DFT results

tetragonal Pb$_{3}$MgSe$_{4}$ (P4/mmm) / r2SCAN meta-GGA (remark: without LO-TO splitting) / highest zone-center phonon 224 cm-1
monoclinic NbMoSi$_{4}$ (C2/m) / DFT (PBEsol) / bulk modulus 200 GPa
monoclinic Li$_{5}$CuO$_{4}$ (C2/m), under biaxial strain of -1% in the (100) plane / HSE06 hybrid DFT / volume 9.2 Å³/atom
Ca2PtNi3 (R-3m) / DFT (PBEsol) (remark: without LO-TO splitting) / highest zone-center phonon 253 cm-1
rhombohedral Hf$_{3}$CN (R3m) / r2SCAN meta-GGA (remark: doubtful: the average over energy may be far from the value at the Fermi level itself, and can even change the other way) / density of states within about 0.2 eV of the Fermi level 0.545 states/eV per atom
Ca2PdSe (R-3m) / DFT (PBEsol) (remark: doubtful) / hole mass (harmonic mean over directions) 0.111 m_e
Ga4PAs3 (P-43m) / r2SCAN meta-GGA / volume 22.1 Å³/atom
tetragonal Pt$_{2}$CuAg$_{5}$ (I4/mmm) / HSE06 hybrid DFT / volume 16.2 Å³/atom
rhombohedral IrCo$_{4}$ (R-3m) / r2SCAN+rVV10 / density of states within about 0.2 eV of the Fermi level 0.858 states/eV per atom / spin polarisation near the Fermi level -66.55 % / largest spin moment on one atom 2.044 μB
rhombohedral VSe$_{2}$ (R3m) / rVV10 / volume 20.9 Å³/atom
orthorhombic Na$_{2}$AgF$_{3}$ (Immm) / HISS+SOC / calculated band gap 4.26 eV
tetragonal In$_{5}$P$_{3}$As$_{2}$ (I-4m2) / r2SCAN meta-GGA / electron effective mass 0.04 m_e